{"formula": "Au3In5Sn", "sg": "P3m1", "case": "neutral In vacancy (site 4 of 5), 36-atom cell", "xc": "r2SCAN meta-GGA", "DOS within ~0.4 eV of E_F [states/eV per atom]": 0.349}
{"formula": "trigonal BaScIrO6", "sg": "P312", "case": "neutral scandium interstitial (Sc(i)), periodic cell with 27 atoms", "xc": "r2SCAN meta-GGA", "DOS within ~0.4 eV of E_F [states/eV per atom]": 0.098, "DOS spin polarization near E_F [%]": 12.68, "net spin magnetization integrated over the cell [μB]": 9, "highest spin moment of any atom [μB]": 1.372}
{"formula": "BaIrGe3", "sg": "I4mm", "case": "Si substituting for Ge (4-fold site), 1 in 15", "xc": "optB88-vdW", "DOS within ~0.4 eV of E_F [states/eV per atom]": 0.386}
{"formula": "Sr2Pd4CuSi3", "sg": "P-4m2", "xc": "MS0", "DOS within ~0.4 eV of E_F [states/eV per atom]": 0.488}
{"formula": "orthorhombic Ti2Zn5Si", "sg": "Pbam", "xc": "HLE17", "DOS within ~0.4 eV of E_F [states/eV per atom]": 0.442}
{"formula": "rhombohedral Pt2NiCuAl2", "sg": "R3m", "case": "neutral aluminum vacancy defect (Vac(Al)) (site 1 of 2), periodic cell with 24 atoms", "xc": "r²SCAN+SOC", "DOS within ~0.4 eV of E_F [states/eV per atom]": 0.583}
{"formula": "hexagonal NbAu2", "sg": "P6/mmm", "xc": "HSEsol", "DOS within ~0.4 eV of E_F [states/eV per atom]": 0.233}
{"formula": "monoclinic NbMo3As6", "sg": "Cm", "xc": "MS1", "DOS within ~0.4 eV of E_F [states/eV per atom]": 0.413}
{"formula": "Ti4Ag2Al9Fe", "sg": "Cm", "case": "close pair", "xc": "DFT (PBEsol)", "DOS within ~0.4 eV of E_F [states/eV per atom]": 0.545, "DOS spin polarization near E_F [%]": -8.85, "net spin magnetization integrated over the cell [μB]": 3.861, "highest spin moment of any atom [μB]": 2.135}
{"formula": "hexagonal Hf3ZrNb2N6", "sg": "P-6m2", "xc": "BEEF-vdW", "DOS within ~0.4 eV of E_F [states/eV per atom]": 0.343}
{"formula": "tetragonal ScAg2Sb", "sg": "P4/mmm", "xc": "r²SCAN-L", "DOS within ~0.4 eV of E_F [states/eV per atom]": 0.302}
{"formula": "orthorhombic Ta3W2N5", "sg": "Amm2", "case": "neutral tungsten vacancy defect (Vac(W)) (site 2 of 2), periodic cell with 50 atoms", "xc": "vdW-DF-cx", "DOS within ~0.4 eV of E_F [states/eV per atom]": 0.241}